DFT results

NaCa$_{11}$Sb$_{6}$ (P4/nmm, no. 129) | r2SCAN+rVV10 | formation energy: -1.01 eV per atom
Mg$_{3}$In$_{4}$Ga (I4/mmm, no. 139), (110)-oriented surface | r²SCAN | WF: 3.93 eV
monoclinic BaBiO3 (C2/m), (110) surface | r²SCAN | surface energy per unit area: 0.65 J m-2
SnSe$_{2}$ (I-42d, no. 122) | r2SCAN+rVV10 | magnetization M: 0.00 μB per atom
Rb₂NaAsCl₆ (Fm3̄m) | HSE06 | theoretical E$_{g}$^dir: 4.16 eV
K$_{3}$NbTeS$_{3}$ (Pm, no. 6) | an optimally tuned hybrid (PBE-based, with a spin-orbit correction) | theoretical energy difference ΔE$_{g}$ between the smallest direct and fundamental band gaps using the optimally tuned (OT) hybrid: 0.00 eV
La$_{4}$Ti$_{4}$O$_{12}$NF (F-43m, no. 216) | r2SCAN+U | crystal density: 5.64 g cm⁻³ | decomposition energy (negative if stable): 138 meV per atom
FeTaSb$_{7}$(BF$_{4}$)$_{7}$F$_{36}$ (Pm, no. 6) | r2SCAN+rVV10 | crystal density: 3.86 g cm⁻³ | decomposition energy (negative if stable): 50 meV per atom | cohesive energy: 4.35 eV per atom